First-principles data

## cubic cobalt metal (No. 225), bound vacancy–argon pair, FM
RPBE results
remark: not checked against measurements; the small cell strains the interstitial, raising its energy
log10 of the vacancies per host atom needed to trap half of the Ar (100 °C): -63.8
log10 of the vacancies per host atom needed to trap half of the Ar (400 °C): -35.0
log10 of the vacancies per host atom needed to trap half of the Ar (800 °C): -21.6

## amorphous phase of In-Ga-Zn-O with 2:3:1 cation stoichiometry, Ga atom (bonded to 5 O; 2.82 Å from the defect) at an O vacancy with one H 2.9 Å away (charge -1; as H on metal; the missing O was bonded to 1 In and 2 Ga; the metals nearest to the vacant site are Ga at 1.4 Å, Ga at 1.6 Å, In at 2.2 Å, Ga at 2.8 Å and Ga at 3.5 Å)
HSE06 on r2SCAN geometries results
remark: such values missed their lab check; a learned potential made the glass; metals trap two of the electrons, and in HSE06 such forms are almost never as stable as charge +1
quadrupole coupling C_Q of ⁷¹Ga: -16.6 MHz

## gallium zinc oxide (amorphous, 5 Ga per 1 Zn), Ga atom (bonded to 4 O; to 5 O without the defect; 2.53 Å from the defect) at an O vacancy holding two H (charge +2; as one H on metal and a hydroxyl; the missing O was bonded to 3 Ga; nearest metals Ga at 1.6 Å, Ga at 2.6 Å, Ga at 3.0 Å, Ga at 3.3 Å and Ga at 3.3 Å)
HSE06 on r2SCAN geometries results
remark: such values missed their lab check; a learned potential made the glass
quadrupole coupling C_Q of ⁷¹Ga: 17.1 MHz

## MgSiO3 in non-crystalline form, reaction Si-O + H2 → Si-H + H-O of one molecule with one Si-O bond, for one 1.65 Å Si–O bond chosen for a low-energy transition state, attacked Si bonded to 4 O, leaving O bonded to 1 Si and 2 Mg at 93° and 113° to that bond
r2SCAN+rVV10 results
remark: this method missed its lab check on reaction energies; a learned potential made the glass; other bonds change too; the search is unsure in glasses with a metal
reaction energy (from the free gas and the empty glass, negative if favourable): 1.09 eV

## reaction Ru(Me-amd)2(CO)2* → Ru(Me-amd)(CO)2* + Me-amd* on Ru(10-15) precovered with 5.9 CO per nm², 1.69 nm² cell, Me-amd: N,N'-dimethylacetamidinate
harmonic transition-state theory on r2SCAN+rVV10//rev-vdW-DF2 results
remark: the same calculation in rev-vdW-DF2 missed its lab check on clean surfaces' barriers; may be too fast, as any rise to the separated fragments isn't counted
log10 of the forward rate constant in s⁻¹ (200 °C): 9.0
log10 of the forward rate constant in s⁻¹ (300 °C): 9.7
log10 of the forward rate constant in s⁻¹ (400 °C): 10.3

## cubic copper (No. 225), substitutional-interstitial V-C pair (V on the Cu site), cell with 108 lattice sites, defect–defect distance 3.06 Å, 3 bridging host atoms, C 6-fold coordinated to Cu
r²SCAN results
change in the relaxation volume on pairing: -0.2 Å³
largest displacement of a host atom: 0.16 Å
Bader charge of V: 1.03 e
shortest V-Cu distance: 2.55 Å
displacement of V off the lattice site: 0.03 Å
Bader charge of C: -0.94 e

## α-cristobalite SiO2(101) at a coverage of 4.9 NH2 nm⁻², band of the N-C stretch of CH2 bonded to C and N (mixed with the N-C stretch of CH3 bonded to N; 2 modes per cell) at the reacting site after the step N-H* + Hf(NEtMe)4 → N-Hf(NEtMe)3* + HNEtMe, A_cell = 1.6 nm²
r2SCAN+rVV10 results
remark: one of several forms of this termination; the product may have lower forms
mean length of the stretching bonds: 1.453 Å
Cartesian force constant between the bond's two atoms (along the bond): 18.6 eV/Å²
share of the named motion in the band: 42 %

## H_O (one H on an O site) in amorphous In-Sn-Zn oxide with In:Sn:Zn = 1:1:1, mean value over the sites
HSE06 (relaxed in HSE06) results
remark: a learned potential made the glass; not checked against measurements
reaction energy per H of filling the vacancy from H2 gas (negative if favourable) (charge 0 when empty and +1 when filled, Fermi level at the conduction band minimum): -0.38 eV
reaction energy per H of filling the vacancy from H2 gas (negative if favourable) (charge +2 when empty and +1 when filled, Fermi level at the conduction band minimum): -0.26 eV

## fluorinated monoclinic HfO2(-111), with 18.3 F per nm², reaction Hf(NH3)* + NH3(g) → Hf(NH3)2* at a top Hf atom (originally bonded to 6 F; already out on the surface, 6.3 Å from its lattice site), in a rebuilt form of the surface, 1.31 nm² cell
HSE06-D3(BJ)//r2SCAN+rVV10 results
remark: not checked against measurements; the surface has many rebuilt forms, and lower ones may exist; the surface is metastable, as it has a lower form
reaction energy of the ligand's uptake: -1.53 eV

## the gas-phase protolysis RuOF4 + (CH3)2NNH2 → RuO(CH3N(CH3)NH)F3 + HF
transition-state theory with Eckart tunneling on ωB97M-V//ωB97X-D3(BJ) results
remark: this method missed its lab check on rates; in ωB97M-V at 300 °C it's limited by collisions, so only an upper bound; overstated, as the saddle lies below the reactants
log10 of the rate constant in cm³ molecule⁻¹ s⁻¹ (100 °C, high-pressure limit): -9.5
log10 of the rate constant in cm³ molecule⁻¹ s⁻¹ (200 °C, high-pressure limit): -9.4
log10 of the rate constant in cm³ molecule⁻¹ s⁻¹ (300 °C, high-pressure limit): -9.5
log10 of the rate constant in cm³ molecule⁻¹ s⁻¹ (400 °C, high-pressure limit): -9.7

## AlH(CH3)2 adsorbed on Al-terminated θ-CuAl2(001) precovered with 3.8 (Cp) per nm², lateral cell area: 1.83 nm²
r2SCAN+rVV10//rev-vdW-DF2 results
remark: the same calculation in rev-vdW-DF2 missed its lab check on clean surfaces; the surface itself rearranges; an adsorbed state may be short-lived; the search may have missed a lower arrangement of the layer
adsorption energy (negative if bound): -0.92 eV

## homogeneous gas reaction in which GeCl4 and BBr3 swap ligands to yield GeBrCl3 and BBr2Cl
transition-state theory with Eckart tunneling on r2SCAN-D4//ωB97X-D3(BJ) results
remark: not checked against measurements
log10 of the rate constant in cm³ molecule⁻¹ s⁻¹ (100 °C, high-pressure limit): -29.4
log10 of the rate constant in cm³ molecule⁻¹ s⁻¹ (200 °C, high-pressure limit): -26.3
log10 of the rate constant in cm³ molecule⁻¹ s⁻¹ (300 °C, high-pressure limit): -24.3
log10 of the rate constant in cm³ molecule⁻¹ s⁻¹ (400 °C, high-pressure limit): -22.9